First-principles data

Task: estimate the HSE06 hybrid DFT result for Li<sub>Zr</sub> in monoclinic ZrO<sub>2</sub> [P2<sub>1</sub>/c] (charge -2, spin 1/2, about C1 symmetry, nucleus: Zr with 7 O at 2.05 to 2.27 Å, 4.77 Å from the atom with the most spin) (remark: this charge is never the stable one; the isotropic part is numerically unsure by about 3 MHz; the isotropic part lacks core polarization).
Answer: zirconium-91 principal hyperfine coupling (smallest in magnitude) -0.44 MHz, intermediate-magnitude principal value of the ⁹¹Zr hyperfine tensor -0.49 MHz and zirconium-91 principal hyperfine coupling (largest in magnitude) -2.45 MHz

Task: estimate the HSE06 hybrid DFT result for Zr<sub>Y</sub>–Ge<sub>Y</sub> in cubic Y<sub>2</sub>O<sub>3</sub> [Ia-3] (charge +1, spin 1/2, on the Y site with 6 O at a mean 2.28 Å and the Y site with 6 O at a mean 2.28 Å, about C1 symmetry, nucleus: Zr with 6 O at 2.00 to 2.21 Å, part of the defect, 3.87 Å from the atom with the most spin) (remark: this charge is never the stable one; the isotropic part is numerically unsure by about 3 MHz; the isotropic part lacks core polarization).
Answer: zirconium-91 principal hyperfine coupling (smallest in magnitude) 1.11 MHz, intermediate-magnitude principal value of the ⁹¹Zr hyperfine tensor 1.37 MHz and zirconium-91 principal hyperfine coupling (largest in magnitude) 1.90 MHz

Task: estimate the HSE06 hybrid DFT result for La<sub>Zr</sub>–F<sub>O</sub> in hafnium zirconium oxide (HfZrO<sub>4</sub>) [Pc] (polar orthorhombic phase, Hf and Zr in alternate (001) planes, charge +1, spin 1/2, on the O site with 2 Hf and 1 Zr at a mean 2.11 Å, about C1 symmetry, nucleus: Zr with 7 O at 2.02 to 2.29 Å, 2.12 Å from the atom with the most spin) (remark: a lower, rearranged state exists; the isotropic part is numerically unsure by about 3 MHz; the isotropic part lacks core polarization).
Answer: zirconium-91 principal hyperfine coupling (smallest in magnitude) 14.1 MHz, intermediate-magnitude principal value of the ⁹¹Zr hyperfine tensor 16.0 MHz and zirconium-91 principal hyperfine coupling (largest in magnitude) 17.1 MHz